Simulation summary

According to HSE, InGa3As4 (I-42m) has a cell length a of 5.791 Å, a cell length c of 11.56 Å, a density of 5.341 g/cm^3, a mean nearest-neighbour distance of 2.483 Å and a mean bond length at the Ga site for 4-fold coordination of 2.471 Å.
According to LDA, Al2STeSe (Cc) has a calculated band gap of 2.07 eV.
According to r²SCAN+D3(BJ), BeZnSe2 (I-42d) has a static εr of 8.5.
At the r²SCAN+D3(BJ)-ATM level, RbLiZrF6 (P312) (on the lattice of CsLiZrF6) (remark: without LO-TO splitting) shows a maximum zone-center phonon frequency (no LO-TO splitting) of 567 1/cm.
At the rSCAN level, Ni4PtZr (F-43m) (remark: doubtful: it includes the strain energy of another functional's geometry) shows a ΔEf of -0.51 eV per atom.
According to GLLB-SC, TiZnF6 (Fm-3m) (+3% equibiaxial strain in (001)) has a calculated min. direct gap of 7.210 eV.
At the r²SCAN level, Ag2BaSiSeS3 (Cm) shows a volume of 23.9 Å3/atom.
According to GGA-PBEsol, AlGa2NP2 (Imm2) (at 2 GPa) has a lowest optical-branch frequency at the BZ center (negative for an imaginary mode) of 87.14 1/cm, an average κL at 300 K of 30.92 W/mK and a Tr(κL)/3 at 300 K with zero isotopic mass variance of 31.66 W/mK.
At the LDA level, GaZn3ScO6 (R3m) (remark: doubtful: it includes the strain energy of another functional's geometry) shows a ΔEf of -2.34 eV per atom.
At the GGA-PBEsol level, TaNbCrRu (P4mm) shows a volume of 14.9 Å3/atom.
At the GGA-PBEsol level, CrC4 (P4/mnc) shows a ΔEf of 0.90 eV per atom.
According to SG4, CdCu2GeTe2Se2 (Fmm2) has a volume of 25.2 Å3/atom.
At the HSE level, NbTi3Si2Ge2 (Pmmm) shows a calculated band gap of 0.00 eV.
According to PET-OMat-S (machine-learned potential), TlRb3Cl4 (I4/mmm) has a lowest optical-branch frequency at the BZ center (negative for an imaginary mode) of 20.55 1/cm.
According to r²SCAN+SOC, TaYAs (I4/mmm) has a volume of 20.4 Å3/atom.
According to r²SCAN, SnGe3 (P3m1) (uniaxial strain ε = -2% along [11-20]) has a DOS within ~0.2 eV of EF of 0.052 states/eV per atom, a strain-induced change in total energy of 3.744 meV per atom and a longitudinal stress in uniaxial tension (+) or compression (−) of -2.195 GPa.
At the GGA-PBEsol level, Hg2CdMg2Te5 (R3m) shows an elastic stiffness coefficient c33 of 60.96 GPa, an elastic stiffness coefficient c44 of 10.76 GPa, a νH of 0.353, a speed of sound (longitudinal, polycrystalline) of 3.091 km/s, a transverse sound velocity vt of the polycrystalline aggregate of 1.472 km/s and a ΘD (elastic) of 152.2 K.
At the HSE level, WPt5Al4 (P4/mmm) (remark: doubtful: it includes the strain energy of another functional's geometry) shows a ΔEf of -0.89 eV per atom.
According to GGA-PBEsol, Al4Ir2Rh (R-3m) (remark: without LO-TO splitting) has a maximum zone-center phonon frequency (no LO-TO splitting) of 364 1/cm.
According to GGA-PBEsol, Pd3Pt5 (R-3m) has a ΔEf of -0.03 eV per atom.
According to r²SCAN, HfCu2Rb2S4 (C222) (uniaxial strain ε = +3% along [001]) has a lowest optical-branch frequency at the BZ center (negative for an imaginary mode) of 52.48 1/cm.
According to WC, Cu2HgSiSTe2Se (Cm) (+1.2% shear strain between [001] and [010]) has a strain-induced change in total energy of 0.263 meV per atom and a shear stress of 0.282 GPa.
According to r²SCAN+rVV10+SOC, Pb3Mg2S3Se2 (R-3m) ((10-10) plane strained biaxially by +2%, remaining dimensions unchanged) has a calculated band gap of 0.55 eV.
At the HSE level, WMo3O12 (Pm) shows a ΔEf of -1.94 eV per atom.